Crystal & Case & Method & Remark & Adsorption energy for molecular (undissociated) adsorption, negative if favorable [eV] \\
\hline
methylated amorphous SiO2 (a model of SiOCH), with 2.8 Si-CH3 and 1.4 OH per nm² & 1,3-diisopropylimidazol-2-ylidene adsorbed, 1.45 nm² cell & r2SCAN+rVV10 & not checked against measurements; one patch of a glass that a learned potential made; the slab may have a lower form & -0.94 \\